Computed values

At the DFT (PBEsol) level, tetragonal NiPtFe3 (space group P4mm, #99) (+2.4% uniaxial strain along [001]) (remark: doubtful) shows a DOS near E_F (about ±0.2 eV) of 0.798 states/eV per atom, a spin polarisation in the vicinity of the Fermi level of -44.27 % and a ΔE vs. the undeformed cell of 2.666 meV atom⁻¹.